Relaxed structures from a DFT study of the etch step (*Si)(*SiH)2Si• + COF2(g) → (*Si)(*SiH)2SiF + COF(g) (the dangling bond taking F from COF2) on Si(110), with one H on each top Si atom

They can include metastable forms, forms that only their symmetry keeps from distorting, and reference structures, such as a clean host or a free molecule. Many lattices were held, and may come from another functional. Learned potentials proposed many of the starting structures, and made any amorphous part.

A slab (1 C, 2 F, 23 H, 1 O and 60 Si atoms, net moment 1 μB), relaxed in r2SCAN+rVV10 with the first 24 atoms held:
87
Lattice="11.531 0 0 0 10.8715 0 0 0 25" pbc="T T F"
H 0 0.874 6
H 3.844 0.874 6
H 7.687 0.874 6
H 1.922 3.203 6
H 5.766 3.203 6
H 9.609 3.203 6
H 0 6.309 6
H 3.844 6.309 6
H 7.687 6.309 6
H 1.922 8.639 6
H 5.766 8.639 6
H 9.609 8.639 6
Si 0 0 7.214
Si 3.844 0 7.214
Si 7.687 0 7.214
Si 1.922 4.077 7.214
Si 5.766 4.077 7.214
Si 9.609 4.077 7.214
Si 0 5.436 7.214
Si 3.844 5.436 7.214
Si 7.687 5.436 7.214
Si 1.922 9.513 7.214
Si 5.766 9.513 7.214
Si 9.609 9.513 7.214
Si 0 1.362 9.125
Si 3.844 1.36 9.125
Si 7.687 1.359 9.126
Si 1.922 2.718 9.127
Si 5.765 2.716 9.121
Si 9.609 2.718 9.127
Si 0 6.796 9.126
Si 3.844 6.795 9.128
Si 7.687 6.795 9.128
Si 1.922 8.153 9.127
Si 5.765 8.153 9.128
Si 9.609 8.153 9.127
Si 0 0.003 11.042
Si 3.844 -0.001 11.042
Si 1.921 4.079 11.043
Si 5.765 4.077 11.037
Si 9.609 4.078 11.044
Si 0 5.437 11.044
Si 3.844 5.435 11.047
Si 7.686 5.435 11.047
Si 1.921 9.515 11.041
Si 5.765 9.511 11.047
Si 9.61 9.516 11.041
Si 7.686 10.87 11.043
Si 0.001 1.361 12.96
Si 3.84 1.36 12.957
Si 7.689 1.358 12.96
Si 1.921 2.721 12.962
Si 5.765 2.71 12.957
Si 9.61 2.718 12.961
Si 0 6.799 12.96
Si 3.839 6.793 12.967
Si 7.69 6.8 12.962
Si 1.921 8.157 12.96
Si 5.763 8.15 12.968
Si 9.612 8.159 12.96
Si 5.767 4.123 14.806
Si 1.919 4.081 14.875
Si 9.617 4.085 14.869
Si 0.004 5.431 14.866
Si 3.839 5.422 14.885
Si 7.694 5.424 14.874
Si 1.919 9.524 14.869
Si 5.762 9.526 14.873
Si 9.608 9.524 14.87
Si 3.84 10.867 14.866
Si 7.685 10.865 14.87
Si 11.53 10.866 14.87
H 3.835 0.876 16.073
H 7.685 0.87 16.082
H 11.529 0.867 16.083
H 1.902 3.2 16.081
H 9.624 3.213 16.083
H 0 6.302 16.081
H 3.854 6.298 16.093
H 7.682 6.295 16.087
H 1.921 8.652 16.083
H 5.761 8.659 16.091
H 9.61 8.651 16.083
O 4.136 3.811 18.014
F 5.371 1.97 18.173
C 4.758 3.036 18.641
F 4.968 3.081 19.941

A slab (1 C, 2 F, 23 H, 1 O and 60 Si atoms, net moment 1 μB), relaxed in r2SCAN+rVV10 with the first 24 atoms held:
87
Lattice="11.531 0 0 0 10.8715 0 0 0 25" pbc="T T F"
H 0 0.874 6
H 3.844 0.874 6
H 7.687 0.874 6
H 1.922 3.203 6
H 5.766 3.203 6
H 9.609 3.203 6
H 0 6.309 6
H 3.844 6.309 6
H 7.687 6.309 6
H 1.922 8.639 6
H 5.766 8.639 6
H 9.609 8.639 6
Si 0 0 7.214
Si 3.844 0 7.214
Si 7.687 0 7.214
Si 1.922 4.077 7.214
Si 5.766 4.077 7.214
Si 9.609 4.077 7.214
Si 0 5.436 7.214
Si 3.844 5.436 7.214
Si 7.687 5.436 7.214
Si 1.922 9.513 7.214
Si 5.766 9.513 7.214
Si 9.609 9.513 7.214
Si -0.001 1.358 9.127
Si 3.842 1.358 9.127
Si 7.687 1.358 9.127
Si 1.921 2.717 9.127
Si 5.765 2.715 9.123
Si 9.609 2.717 9.128
Si -0.001 6.795 9.127
Si 3.843 6.797 9.125
Si 7.687 6.797 9.125
Si 1.92 8.154 9.127
Si 5.765 8.154 9.127
Si 9.609 8.154 9.127
Si -0.001 0 11.046
Si 3.841 -0.001 11.045
Si 1.92 4.076 11.043
Si 5.764 4.083 11.034
Si 9.609 4.076 11.045
Si -0.001 5.435 11.045
Si 3.841 5.435 11.039
Si 7.688 5.436 11.041
Si 1.92 9.511 11.046
Si 5.764 9.513 11.046
Si 9.608 9.512 11.046
Si 7.686 10.87 11.045
Si 5.762 2.714 12.945
Si -0.001 1.36 12.964
Si 3.838 1.358 12.964
Si 7.687 1.358 12.964
Si 1.92 2.722 12.964
Si 9.607 2.718 12.964
Si 3.844 6.791 12.958
Si 7.683 6.796 12.957
Si 11.53 6.791 12.965
Si 1.92 8.15 12.965
Si 5.762 8.155 12.965
Si 9.609 8.151 12.964
Si 5.762 4.098 14.841
Si 1.916 4.08 14.881
Si 9.607 4.084 14.875
Si 3.832 5.431 14.877
Si 7.69 5.432 14.872
Si 11.529 5.425 14.877
Si 1.923 9.52 14.871
Si 5.763 9.524 14.874
Si 9.607 9.52 14.87
Si 0 10.86 14.871
Si 3.841 10.866 14.876
Si 7.686 10.863 14.874
H 0.001 0.859 16.085
H 3.836 0.87 16.086
H 7.69 0.866 16.085
F 5.771 3.124 16.146
H 1.909 3.196 16.082
H 9.602 3.212 16.089
H 3.848 6.326 16.073
H 7.678 6.308 16.083
H 11.525 6.3 16.088
H 1.921 8.648 16.085
H 5.763 8.648 16.086
H 9.608 8.648 16.084
O 3.694 4.24 18.178
F 5.757 5.118 18.241
C 4.807 4.233 18.538

A slab (1 C, 2 F, 23 H, 1 O and 60 Si atoms, net moment 1 μB), relaxed in r2SCAN+rVV10 with the first 24 atoms held:
87
Lattice="11.531 0 0 0 10.8715 0 0 0 25" pbc="T T F"
H 0 0.874 6
H 3.844 0.874 6
H 7.687 0.874 6
H 1.922 3.203 6
H 5.766 3.203 6
H 9.609 3.203 6
H 0 6.309 6
H 3.844 6.309 6
H 7.687 6.309 6
H 1.922 8.639 6
H 5.766 8.639 6
H 9.609 8.639 6
Si 0 0 7.214
Si 3.844 0 7.214
Si 7.687 0 7.214
Si 1.922 4.077 7.214
Si 5.766 4.077 7.214
Si 9.609 4.077 7.214
Si 0 5.436 7.214
Si 3.844 5.436 7.214
Si 7.687 5.436 7.214
Si 1.922 9.513 7.214
Si 5.766 9.513 7.214
Si 9.609 9.513 7.214
Si 0 1.365 9.123
Si 3.845 1.357 9.131
Si 7.686 1.357 9.131
Si 1.927 2.717 9.126
Si 5.766 2.716 9.128
Si 9.605 2.716 9.126
Si 0 6.795 9.125
Si 3.846 6.796 9.126
Si 7.685 6.796 9.126
Si 1.923 8.155 9.125
Si 5.766 8.159 9.133
Si 9.608 8.155 9.126
Si 0 0.013 11.043
Si 1.928 4.069 11.046
Si 9.604 4.069 11.045
Si 0 5.416 11.029
Si 3.849 5.431 11.041
Si 7.683 5.431 11.041
Si 1.921 9.525 11.034
Si 9.61 9.525 11.034
Si 3.846 0.014 11.063
Si 7.686 0.014 11.064
Si 5.766 4.066 11.054
Si 5.766 9.524 11.052
Si 0 6.769 12.937
Si 3.845 6.82 12.933
Si 7.688 6.82 12.933
Si 1.902 8.143 12.929
Si 9.63 8.144 12.93
Si 0.001 1.359 12.972
Si 3.839 1.354 13.007
Si 7.694 1.354 13.007
Si 1.924 2.72 12.973
Si 5.766 2.714 12.994
Si 9.609 2.72 12.973
Si 5.766 8.182 12.981
Si 5.765 4.23 14.79
Si 1.911 9.479 14.842
Si 9.624 9.479 14.843
Si 1.919 4.092 14.879
Si 9.613 4.091 14.878
Si 0 5.435 14.867
Si 3.801 5.485 14.864
Si 7.73 5.484 14.864
Si 5.767 9.536 14.913
Si 0.002 10.835 14.86
Si 3.811 10.834 14.906
Si 7.723 10.834 14.906
H 1.887 8.594 16.046
H 9.648 8.595 16.047
H 0.004 0.819 16.084
H 3.673 0.779 16.139
H 7.861 0.78 16.138
H 1.937 3.235 16.1
H 9.595 3.235 16.099
H 0 6.324 16.067
H 7.696 6.35 16.077
H 3.835 6.351 16.077
H 5.767 8.627 16.098
O 5.765 2.125 16.254
C 5.77 3.296 16.674
F 4.688 3.745 17.397
F 6.863 3.74 17.385

A slab (1 C, 2 F, 23 H, 1 O and 60 Si atoms, net moment 1 μB), relaxed in r2SCAN+rVV10 with the first 24 atoms held:
87
Lattice="11.531 0 0 0 10.8715 0 0 0 25" pbc="T T F"
H 0 0.874 6
H 3.844 0.874 6
H 7.687 0.874 6
H 1.922 3.203 6
H 5.766 3.203 6
H 9.609 3.203 6
H 0 6.309 6
H 3.844 6.309 6
H 7.687 6.309 6
H 1.922 8.639 6
H 5.766 8.639 6
H 9.609 8.639 6
Si 0 0 7.214
Si 3.844 0 7.214
Si 7.687 0 7.214
Si 1.922 4.077 7.214
Si 5.766 4.077 7.214
Si 9.609 4.077 7.214
Si 0 5.436 7.214
Si 3.844 5.436 7.214
Si 7.687 5.436 7.214
Si 1.922 9.513 7.214
Si 5.766 9.513 7.214
Si 9.609 9.513 7.214
Si 0 1.363 9.123
Si 3.845 1.357 9.131
Si 7.687 1.356 9.13
Si 1.926 2.715 9.125
Si 5.766 2.714 9.126
Si 9.605 2.715 9.125
Si 0.001 6.795 9.125
Si 3.847 6.795 9.125
Si 7.685 6.796 9.125
Si 1.924 8.154 9.125
Si 5.766 8.158 9.132
Si 9.609 8.154 9.125
Si 0.001 0.01 11.043
Si 1.927 4.068 11.045
Si 9.606 4.068 11.045
Si 0.001 5.416 11.028
Si 3.849 5.429 11.039
Si 7.684 5.429 11.039
Si 1.922 9.523 11.033
Si 9.61 9.523 11.034
Si 3.846 0.013 11.062
Si 7.687 0.012 11.061
Si 5.766 4.065 11.051
Si 5.766 9.523 11.05
Si 0 6.77 12.935
Si 3.845 6.817 12.931
Si 7.686 6.819 12.93
Si 1.904 8.14 12.927
Si 9.629 8.143 12.932
Si 0.002 1.356 12.971
Si 3.84 1.353 13.005
Si 7.696 1.352 13.004
Si 1.924 2.717 12.971
Si 5.769 2.711 12.989
Si 9.611 2.717 12.971
Si 5.765 8.181 12.979
Si 5.771 4.228 14.784
Si 1.911 9.475 14.84
Si 9.622 9.479 14.845
Si 1.921 4.089 14.876
Si 9.618 4.088 14.877
Si 0.004 5.434 14.866
Si 3.804 5.479 14.86
Si 7.737 5.483 14.861
Si 5.766 9.534 14.911
Si 0.003 10.831 14.86
Si 3.809 10.832 14.904
Si 7.721 10.835 14.904
H 1.893 8.592 16.045
H 9.642 8.595 16.05
H 0.01 0.817 16.083
H 3.666 0.775 16.138
H 7.852 0.785 16.135
H 1.943 3.235 16.1
H 9.599 3.232 16.098
H 0.003 6.323 16.066
H 7.695 6.347 16.075
H 3.837 6.351 16.069
H 5.768 8.623 16.095
O 5.729 2.13 16.257
C 5.799 3.301 16.67
F 6.93 3.695 17.351
F 4.758 3.804 17.419

A slab (1 C, 2 F, 23 H, 1 O and 60 Si atoms, net moment 1 μB), relaxed in r2SCAN+rVV10 with the first 24 atoms held:
87
Lattice="11.531 0 0 0 10.8715 0 0 0 25" pbc="T T F"
H 0 0.874 6
H 3.844 0.874 6
H 7.687 0.874 6
H 1.922 3.203 6
H 5.766 3.203 6
H 9.609 3.203 6
H 0 6.309 6
H 3.844 6.309 6
H 7.687 6.309 6
H 1.922 8.639 6
H 5.766 8.639 6
H 9.609 8.639 6
Si 0 0 7.214
Si 3.844 0 7.214
Si 7.687 0 7.214
Si 1.922 4.077 7.214
Si 5.766 4.077 7.214
Si 9.609 4.077 7.214
Si 0 5.436 7.214
Si 3.844 5.436 7.214
Si 7.687 5.436 7.214
Si 1.922 9.513 7.214
Si 5.766 9.513 7.214
Si 9.609 9.513 7.214
Si -0.001 1.361 9.126
Si 3.843 1.359 9.126
Si 7.687 1.359 9.126
Si 1.922 2.718 9.127
Si 5.765 2.716 9.12
Si 9.608 2.719 9.128
Si 0 6.796 9.126
Si 3.843 6.795 9.129
Si 7.686 6.795 9.128
Si 1.921 8.153 9.128
Si 5.765 8.153 9.128
Si 9.609 8.153 9.128
Si -0.001 0.003 11.044
Si 3.842 0 11.043
Si 1.92 4.079 11.044
Si 5.764 4.077 11.035
Si 9.61 4.079 11.045
Si 0 5.439 11.045
Si 3.842 5.436 11.049
Si 7.687 5.435 11.047
Si 1.92 9.515 11.044
Si 5.764 9.511 11.048
Si 9.61 9.515 11.043
Si 7.686 10.87 11.043
Si 5.764 2.705 12.948
Si 0 1.36 12.964
Si 3.836 1.359 12.96
Si 7.691 1.358 12.96
Si 1.919 2.723 12.962
Si 9.609 2.719 12.963
Si 0 6.799 12.964
Si 3.837 6.797 12.968
Si 7.689 6.803 12.96
Si 1.918 8.162 12.968
Si 5.761 8.154 12.971
Si 9.612 8.16 12.963
Si 5.765 4.128 14.784
Si 3.843 0.002 14.875
Si 1.913 4.078 14.88
Si 9.611 4.086 14.872
Si 0 5.431 14.872
Si 3.834 5.42 14.883
Si 7.69 5.428 14.871
Si 1.922 9.53 14.878
Si 5.762 9.53 14.875
Si 9.608 9.526 14.874
Si 7.686 10.868 14.871
Si 11.529 10.868 14.876
H 3.848 0.887 16.08
H 7.688 0.878 16.078
H 11.522 0.875 16.086
H 1.899 3.198 16.084
H 9.606 3.218 16.088
H 3.867 6.288 16.098
H 7.663 6.297 16.085
H 11.527 6.304 16.085
H 1.925 8.655 16.09
H 5.762 8.66 16.091
H 9.605 8.651 16.086
F 5.913 2.284 17.991
O 3.984 3.391 18.025
C 5.157 3.361 18.075
F 5.953 4.396 18.262

A slab (1 C, 2 F, 23 H, 1 O and 60 Si atoms, net moment 1 μB), relaxed in r2SCAN+rVV10 with the first 24 atoms held:
87
Lattice="11.531 0 0 0 10.8715 0 0 0 25" pbc="T T F"
H 0 0.874 6
H 3.844 0.874 6
H 7.687 0.874 6
H 1.922 3.203 6
H 5.766 3.203 6
H 9.609 3.203 6
H 0 6.309 6
H 3.844 6.309 6
H 7.687 6.309 6
H 1.922 8.639 6
H 5.766 8.639 6
H 9.609 8.639 6
Si 0 0 7.214
Si 3.844 0 7.214
Si 7.687 0 7.214
Si 1.922 4.077 7.214
Si 5.766 4.077 7.214
Si 9.609 4.077 7.214
Si 0 5.436 7.214
Si 3.844 5.436 7.214
Si 7.687 5.436 7.214
Si 1.922 9.513 7.214
Si 5.766 9.513 7.214
Si 9.609 9.513 7.214
Si 0 1.362 9.125
Si 3.844 1.36 9.126
Si 7.687 1.359 9.126
Si 1.922 2.719 9.127
Si 5.765 2.716 9.121
Si 9.609 2.718 9.128
Si 0 6.796 9.126
Si 3.844 6.794 9.129
Si 7.687 6.795 9.128
Si 1.922 8.153 9.127
Si 5.765 8.153 9.128
Si 9.609 8.153 9.127
Si 0 0.004 11.042
Si 3.843 0 11.043
Si 1.921 4.078 11.045
Si 5.765 4.077 11.036
Si 9.61 4.078 11.045
Si 0 5.437 11.044
Si 7.687 5.435 11.048
Si 1.921 9.516 11.042
Si 5.764 9.511 11.048
Si 9.611 9.517 11.04
Si 7.687 10.87 11.042
Si 3.844 5.435 11.05
Si 0 1.361 12.962
Si 3.839 1.359 12.961
Si 7.691 1.357 12.96
Si 1.92 2.722 12.963
Si 5.765 2.707 12.951
Si 9.609 2.719 12.963
Si 0 6.799 12.96
Si 3.838 6.796 12.969
Si 7.692 6.802 12.961
Si 1.919 8.161 12.962
Si 5.764 8.151 12.971
Si 9.613 8.161 12.958
Si 5.767 4.134 14.788
Si 1.913 4.078 14.879
Si 9.613 4.085 14.872
Si 0 5.432 14.868
Si 3.833 5.422 14.886
Si 7.695 5.43 14.875
Si 1.923 9.526 14.872
Si 5.765 9.528 14.876
Si 9.611 9.524 14.869
Si 0 10.867 14.872
Si 3.844 10.87 14.873
Si 7.69 10.865 14.87
H 3.841 0.88 16.08
H 7.695 0.873 16.078
H 11.528 0.869 16.085
H 1.894 3.199 16.084
H 9.615 3.215 16.086
H 3.857 6.288 16.101
H 7.68 6.3 16.089
H 11.528 6.305 16.08
H 9.61 8.648 16.08
H 1.923 8.651 16.083
H 5.765 8.659 16.091
F 5.898 2.137 17.929
O 4.043 3.361 17.995
C 5.21 3.252 18.07
F 6.065 4.218 18.343
